Calculated properties

compound	functional	remark	reaction energy (each species adsorbed separately) [eV]
ring opening of adsorbed cyclo[CCHCHCCHCH] to CHCHCCHCHC* on W(110)	optB88-vdW//rev-vdW-DF2	not checked against measurements	-1.39